Calculated properties

Compound	Case	Theory	Remark	Result
Ru(0001) with 1.0 Cl/nm² on the terrace	etch step *RuO3 + *Cl → RuO3Cl(g) (the Ru is an adatom, and takes Cl from the terrace), periodic surface cell, 1.01 nm² in area	RPBE//r²SCAN+rVV10	not checked against measurements; a structure isn't fully relaxed; its electronic state is in doubt	ΔE<sub>rxn</sub> before desorption of the products 0.70 eV
dissociation of adsorbed AlCl into adsorbed Al and Cl on Ni(111)	-	optB88-vdW//rev-vdW-DF2	this method puts whole depositions too far uphill	energy change of the surface reaction, each species adsorbed on its own 0.59 eV
Langmuir–Hinshelwood step SiH<sub>4</sub>* + Cl* → SiH<sub>3</sub>* + HCl* on the (110) surface of Mo precovered with 5.3 Cl per nm²	slab area 1.12 × 10⁻¹⁴ cm² per cell	rev-vdW-DF2	not checked against measurements; the layer rearranges into a higher form than its reference, and a lower one may exist; it may split as it lands; an adsorbed state may be short-lived	energy change of the surface reaction, each species adsorbed on its own 1.38 eV
the reaction cyclo[C(CHCH2)CHCHCHCH]* → cyclo[C(CHCH)CHCHCHCH]* + H* on Ir(211)	-	optB88-vdW//rev-vdW-DF2	not checked against measurements	energy change of the surface reaction, each species adsorbed on its own 0.19 eV